Computed values

triclinic C$_{6}$H$_{8}$N$_{10}$S$_{2}$Zn (#2) by r2SCAN+rVV10 -> average partial charge on zinc by Bader partitioning 1.26 e, average partial charge on carbon by Bader partitioning 0.42 e, average partial charge on nitrogen by Bader partitioning -0.68 e, average partial charge on hydrogen by Bader partitioning 0.30 e, average partial charge on sulfur by Bader partitioning 0.30 e